DFT results

When a Mo atom (bonded to 5 Cl, and to 2 Mo of the surface) of intact adsorbed MoCl5 on pristine Mo(110) (θ = 0.89 nm⁻²) is calculated with r²SCAN+rVV10 (remark: may be in another magnetic state; at best metastable, as a reacted form is lower), the shortest bond length Mo-Cl is 2.39 Å, the longest bond length Mo-Cl is 2.59 Å, the shortest bond length Mo-Mo (to the surface) is 2.58 Å, the longest bond length Mo-Mo (to the surface) is 2.59 Å and the height above the adsorbate-free surface's top heavy atom is 2.2 Å.